Simulation summary

DFT (PBE) run on ZrTiN [Cmmm, No. 65] finished: density of states N(E) averaged over approximately EF ± 0.4 eV = 0.543 states/eV per atom
DFT (PBE) run on Si3C2 [Cm, No. 8] finished: ΔHf = 0.4 eV per atom
DFT (PBEsol) run on ScGaMgO4 [R3m, No. 160], (11-20) surface, 5.0 Å film finished: E_vac − E_VBM = 5.6 eV
GFN1-xTB (tight binding) run on 1T-titanium disulphide, Sc-on-Ti substitution, under +3% of biaxial strain in the (0001) plane, 16.7% Sc (remark: doubtful: it relaxed to a cell whose proportions differ from the given one's by over 8%) finished: density of states N(E) averaged over approximately EF ± 0.4 eV = 0.785 states/eV per atom